We ran PET-OMat-S+D3(BJ) (machine-learned potential) on WS₂ (P6₃/mmc, No. 194) ((0001) plane strained biaxially by +3.6%) and found that its strain energy Es is 36.89 meV/atom and its mean biaxial stress (tension positive) is 8.943 GPa.

We ran DFT-LDA on cubic BaTiO3 (Pm-3m) (-1.5% uniaxial strain along [111]) and found that its strain energy Es is 2.954 meV/atom and its uniaxial tensile stress (negative in compression) is -5.153 GPa.

We ran SevenNet-0 (machine-learned potential) on C15 TiCo₂ (Fd-3m, No. 227) (ε_[001] = +1.5%, uniaxial) and found that its strain energy Es is 0.920 meV/atom and its uniaxial tensile stress (negative in compression) is 1.595 GPa.

We ran DFT (r2SCAN) on LaHg2 (P6/mmm) (-3% biaxial strain in the (0001) plane) (remark: doubtful) and found that its strain energy Es is 19.20 meV/atom.

We ran DFT (PBE) on 24R-SiC (R3m) (+1.6% biaxial strain in the (10-10) plane) and found that its strain energy Es is 8.608 meV/atom and its mean biaxial stress (tension positive) is 8.077 GPa.

When Cs₄SnPI₃ (P-6m2, No. 187) (+1.5% [0001] uniaxial strain, lateral dimensions fixed) is calculated with DFT (PBE) (remark: doubtful), the strain energy Es is 1.810 meV/atom.

When Sc2O3 (R-3c) (-1% uniaxial strain along [1-100]) is calculated with rigid-ion Morse (force field), the strain energy Es is 0.908 meV/atom and the uniaxial tensile stress (negative in compression) is -2.482 GPa.

We ran DFT (PBEsol) on Zn₄ZrSb₂As₂ (P4/mmm, No. 123) ((001) plane strained biaxially by +3%) (remark: doubtful) and found that its strain energy Es is 13.96 meV/atom.